Calculated properties

## FePtAl2 (Fm-3m), start: r²SCAN
G₀W₀@r²SCAN results
lifetime of electrons at 2 eV by G0W0: 5.5 fs
inelastic mean free path of electrons at 2 eV by G0W0: 1.4 nm
lifetime of holes at 2 eV by G0W0: 2.4 fs
inelastic mean free path of holes at 2 eV by G0W0: 0.5 nm
inelastic mean free path of electrons at 5 eV by G0W0: 2.0 nm